Simulation summary

crystal & symmetry & case & method & result \\
\hline
tetragonal BiF5 & I4/m & n-type conduction & HSE06 + spin-orbit coupling & Seebeck coefficient at 300 K (doping 1e+18 per cm³) -484 μV/K; Seebeck coefficient at 300 K (doping 1e+19 per cm³) -289 μV/K; Seebeck coefficient at 300 K (doping 1e+20 per cm³) -118 μV/K; Seebeck coefficient at 300 K (doping 1e+21 per cm³) -31 μV/K \\
cubic SrMgNiH4 & P213 & p-type carriers & HSE06 + spin-orbit coupling & Seebeck coefficient at 600 K (doping 1e+18 per cm³) 777 μV/K; Seebeck coefficient at 600 K (doping 1e+19 per cm³) 579 μV/K; Seebeck coefficient at 600 K (doping 1e+20 per cm³) 381 μV/K; Seebeck coefficient at 600 K (doping 1e+21 per cm³) 185 μV/K \\